First-principles data

Formula; Space group; System; Functional; Remark; Result
monoclinic hafnium dioxide; -; In_{Hf}-V_{O} pair, charge 0, spin 1/2, on the O site with 3 Hf at a mean 2.08 Å, about C1 symmetry, nucleus: O with 3 Hf at 2.14 to 2.21 Å and 1 In at 2.19 Å, 2.19 Å from the atom with the most spin; r2SCAN on HSE06 geometries; "this charge is never the stable one; in a test radical the isotropic part was over 25% off the all-electron value"; "¹⁷O Fermi contact term -34.6 MHz; anisotropic part b of the ¹⁷O hyperfine interaction (A∥ = a_iso + 2b) -5.64 MHz"
alpha-quartz silicon dioxide; #154; As_{Si}-N_{O} pair, charge -1, spin 1/2, about C1 symmetry, nucleus: O with 1 Si at 1.61 Å and 1 As at 1.80 Å, 1.8 Å from the atom with the most spin; PBEsol on HSE06 geometries; this charge is never the stable one; "¹⁷O Fermi contact term -63.9 MHz; anisotropic part b of the ¹⁷O hyperfine interaction (A∥ = a_iso + 2b) -4.67 MHz; ¹⁷O C_Q -6.83 MHz; net unpaired spin inside the atomic Voronoi polyhedron 0.034 electrons"